First-principles data

## gaseous AsBr, name: arsenic monobromide
B2GP-PLYP-D3(BJ)//ωB97X-D3(BJ) results
remark: not checked against measurements
vertical IE: 8.77 eV
first adiabatic ionization energy: 8.70 eV
E(neutral) − E(anion) with both at the neutral equilibrium geometry: 1.18 eV
AEA: 1.32 eV
first VDE of the corresponding monoanion: 1.40 eV

## gaseous Ru(O2CH)3, name: tris(formato)ruthenium
ωB97M-V//ωB97X-D3(BJ) results
remark: not checked against measurements; far from the other functionals
vertical IE: 9.38 eV

## gaseous TeO(OH), name: hydroxooxotellurium
CCSD(T)//ωB97X-D3(BJ) results
remark: not checked against measurements
vertical IE: 8.62 eV
first adiabatic ionization energy: 8.60 eV
E(neutral) − E(anion) with both at the neutral equilibrium geometry: 1.41 eV
AEA: 1.71 eV
first VDE of the corresponding monoanion: 1.82 eV

## gaseous Ge(OH)3, name: trihydroxogermanium
r²SCAN-D4//ωB97X-D3(BJ) results
remark: not checked against measurements
vertical IE: 8.84 eV
first adiabatic ionization energy: 7.80 eV
E(neutral) − E(anion) with both at the neutral equilibrium geometry: 1.38 eV
AEA: 2.34 eV
first VDE of the corresponding monoanion: 3.06 eV

## gaseous HfCl2(NH2), name: amidodichlorohafnium
PBE0-D3(BJ)//ωB97X-D3(BJ) results
remark: not checked against measurements
vertical IE: 7.34 eV
first adiabatic ionization energy: 7.08 eV
E(neutral) − E(anion) with both at the neutral equilibrium geometry: 0.73 eV
AEA: 0.82 eV
first VDE of the corresponding monoanion: 1.06 eV

## gaseous Nb(NMe2)5, name: pentakis(dimethylamido)niobium
r²SCAN-D4//ωB97X-D3(BJ) results
remark: not checked against measurements
vertical IE: 6.40 eV
first adiabatic ionization energy: 5.91 eV
AEA: 0.25 eV
first VDE of the corresponding monoanion: 0.57 eV

## gaseous RhCp(CO)2, name: dicarbonyl(cyclopentadienyl)rhodium
r²SCAN-D4//ωB97X-D3(BJ) results
remark: not checked against measurements
vertical IE: 7.61 eV
first adiabatic ionization energy: 7.46 eV
AEA: 0.77 eV
first VDE of the corresponding monoanion: 1.44 eV

## gaseous SeCl(NMe2), name: chloro(dimethylamido)selenium
CCSD(T)//ωB97X-D3(BJ) results
remark: not checked against measurements
vertical IE: 8.79 eV
first adiabatic ionization energy: 8.22 eV
adiabatic electron affinity for forming the anion as weakly bound fragments: 1.61 eV
VDE (anion optimizes to a loose complex of fragments): 4.15 eV

## gaseous YH(vinyl)2, name: hydridodivinylyttrium
r²SCAN-D4//ωB97X-D3(BJ) results
remark: not checked against measurements
vertical IE: 8.27 eV
adiabatic ionisation energy to the rearranged cation: 5.27 eV
E(neutral) − E(anion) with both at the neutral equilibrium geometry: 0.41 eV
AEA: 0.60 eV
first VDE of the corresponding monoanion: 0.75 eV

## gaseous GeOCl2, name: dichlorooxogermanium
PBE0-D3(BJ)//ωB97X-D3(BJ) results
vertical IE: 10.74 eV

## gaseous SiHI, name: iodosilylene
r²SCAN-D4//ωB97X-D3(BJ) results
remark: this method's mean absolute error is over its lab check's limit
vertical IE: 8.75 eV

## gaseous TaF5(py), name: pentafluoro(pyridine)tantalum
r²SCAN-D4//ωB97X-D3(BJ) results
remark: not checked against measurements
vertical IE: 10.61 eV
first adiabatic ionization energy: 10.20 eV
E(neutral) − E(anion) with both at the neutral equilibrium geometry: 0.95 eV
AEA: 1.48 eV
first VDE of the corresponding monoanion: 1.97 eV